{"compound": "rhombohedral InYSe2", "space_group": "R3m", "system": "(11-20) facet, 8.1 Å film", "method": "HISS", "electron affinity (EA) [eV]": 2.78}
{"compound": "monoclinic Cd2Rb2SSe2", "space_group": "C2/m", "system": "(110) facet, 12.2 Å film", "method": "hybrid DFT (HSE06)", "electron affinity (EA) [eV]": 1.99}
{"compound": "trigonal FeOsBaO6", "space_group": "P312", "system": "(11-20) facet, 10.2 Å film", "method": "DFT (r2SCAN)", "electron affinity (EA) [eV]": 4.96}
{"compound": "monoclinic Pb2SeO4F2", "space_group": "C2/c", "system": "(001) facet, 8.3 Å film", "method": "TM", "electron affinity (EA) [eV]": 2.35}
{"compound": "triclinic RbSbS2", "space_group": "P-1", "system": "(001) facet, 11.5 Å film", "method": "vdW-DF-cx", "electron affinity (EA) [eV]": 2.51}
{"compound": "monoclinic CdNaRbO2", "space_group": "C2/c", "system": "(001) facet, 7.2 Å film", "method": "DFT-PBEsol", "electron affinity (EA) [eV]": 2.36}
{"compound": "orthorhombic Hg2CdSe2Te", "space_group": "Cmc2_1", "system": "(110) facet, 19.8 Å film", "method": "SOGGA", "electron affinity (EA) [eV]": 4.79}
{"compound": "rhombohedral ZnSnSSe", "space_group": "R3m", "system": "nanosheet, 1 layer", "method": "DFT (LDA)", "remark": "doubtful", "electron affinity (EA) [eV]": 4.21}